First-principles data

- amorphous ZrxSi1−xO2 (x = 0.7)/4H-SiC gate stack: dielectric-dependent PBE0 (remark: a learned potential made the glass) calculated Eg of the dielectric 6.22 eV
- amorphous Ti0.8Nb0.2O2.1 on 4H-SiC: dielectric-dependent PBE0 (remark: a learned potential made the glass) calculated Eg of the dielectric 4.67 eV
- amorphous GaYO3 on 4H-SiC: dielectric-dependent PBE0 (remark: a learned potential made the glass) calculated Eg of the dielectric 5.42 eV
- amorphous Nb2Sr2O7 on 4H-SiC: dielectric-dependent PBE0 (remark: a learned potential made the glass) calculated Eg of the dielectric 5.91 eV